Calculated properties

Calculations on InGa<sub>2</sub>P<sub>3</sub> [P3m1] with HSE06@PBE yield a calculated band gap of 1.5 eV.

Calculations on fluorite-type SnO2 [Fm-3m] with PW91 yield a calculated band gap of 0.2 eV. Experimentally, SnO2 (P42/mnm) has a band gap of 3.5 eV (n-type electrode).